{"compound": "P42/nmc ZrO2 containing 6.25 cation% Si and non-compensating O vacancies on 1.56% of the O sublattice", "system": "zero external stress, random alloy modelled by one Zr30Si2O63 SQS", "method": "DFT (LDA)", "remark": "not checked against measurements", "mean high-frequency relative permittivity": 5.74}